Simulation summary

A N interstitial defect in AlAs was studied in DD-RSH-CAM (remark: a lower state may be missing; this method missed its lab check), where its (0/+) charge transition level above the VBM equals 0.35 eV, its donor ionization energy (0/+) equals 1.89 eV, its acceptor ionization energy (−/0) equals 1.30 eV, its (−/0) charge transition level below the CBM equals 0.93 eV, its (3−/−) charge transition level above the VBM equals 1.80 eV and its (3−/−) charge transition level below the CBM equals 0.43 eV. the gas-phase reaction BH2N(CH3)2 → BN(CH3)2 + H2 was studied in transition-state theory on r2SCAN-D4//PBE0-D3(BJ) with Lindemann falloff (remark: the same calculation in ωB97M-V missed its lab check on main-group rates), where its common logarithm of the gas-phase rate coefficient in s⁻¹ at 300 °C, N2 pressure 100 Pa equals -19.8. Within DFT-r2SCAN, Mg-doped, O-deficient tetragonal Hf0.5Zr0.5O2 (P42/nmc) with Mg on 3.12% of cation sites and compensating vacancies on 1.56% of O sites (epitaxially strained to the (001) plane of the polar phase at -1% biaxial strain, in its own lowest-energy orientation, single Zr16Hf15MgO63 SQS) (remark: not checked against measurements) is found to have an average ion-clamped dielectric constant ε∞ of 4.84. *PF2O → *PFO + *F over Rh(211) was studied in RPBE//rev-vdW-DF2, where its activation energy from the adsorbed reactant equals 0.92 eV. imidazole adsorbed on amorphous SiO2 with 2.1 OSiMe3 and 2.1 OH per nm² (molecularly adsorbed at 0.69 per nm²) was studied in r2SCAN+rVV10 (remark: distant slab atoms move, so it may depend on the cell's size; one small patch, and a learned potential made the glass; the surface is metastable, as it has a lower form), where its total Bader charge summed over the adsorbate atoms, net of nuclear charge equals 0.08 e and its vacuum-level change caused by the adsorbate equals -0.38 eV. Al on Ta's site paired with one Ta vacancy in tetragonal Al3Ta in I4/mmm, #139 (Al3Ti-type structure) was studied in RPBE (remark: not checked against measurements), where its pair binding energy (positive means attraction) for Ta vacancy and Al on Ta's site equals 0.14 eV. An O atom (bonded to H and C, and to Ru of the surface) of intact adsorbed EtCOOH on bare RuAl (110) substrate (adsorbed at a surface density of 1.00 × 10¹⁴ per cm²) was studied in RPBE ΔSCF on r2SCAN+rVV10 geometries (remark: not checked against measurements), where its core-level O 1s binding-energy shift (relative to O bonded to H and C in gaseous EtCOOH, after adding the adsorbate-free surface's work function) equals -2.13 eV. A C dopant on an Al site in AlN (charge -2, spin 1/2, about Cs symmetry, nucleus: Al with 4 N at 1.88 to 1.95 Å, 3.15 Å from the atom with the most spin, mean of 2 alike) was studied in DD-PBE0 on HSE06 geometries (remark: this charge is never the stable one; the isotropic part lacks core polarization), where its isotropic hyperfine parameter a for ²⁷Al equals 43.9 MHz and its ²⁷Al dipolar hyperfine coupling b (A∥ = a_iso + 2b) equals 2.70 MHz.